r2SCAN+rVV10 on r2SCAN geometries gives gallium interstitial in amorphous LaAlO3 (q = +1, midgap Fermi level, mean over the most stable site in each supercell) (remark: not checked against measurements; a learned potential made the glass) a solution energy relative to bulk Ga of 0.37 eV and an insertion energy relative to an isolated Ga atom of -2.66 eV.
r2SCAN meta-GGA predicts that the point defect Cd_i in ditungsten carbide (space group P-31m) (remark: not checked against measurements) has a solution energy of Cd relative to bulk Cd of 7.25 eV.
PBEsol on r2SCAN geometries predicts that an interstitial Be solute atom in organically modified silicate glass (SiCOH) with two methyl groups to every three Si (q = +2, midgap Fermi level, mean over the most stable site in each supercell) (remark: not checked against measurements; the glass is a bond-switching model) has a solution energy relative to bulk Be of 1.58 eV and an insertion energy relative to an isolated Be atom of -2.40 eV.
RPBE on r2SCAN geometries predicts that Fe on Zr's site in ZrSi2 (space group Cmcm) (rich limits set by the pure elements or spontaneous vacancies, ignoring other compounds) (remark: not checked against measurements; may not be converged with the cell's size) has a solution energy of Fe under Zr-rich conditions, relative to bulk Fe of 2.86 eV and a solution energy of Fe under Si-rich conditions, relative to bulk Fe of 1.20 eV.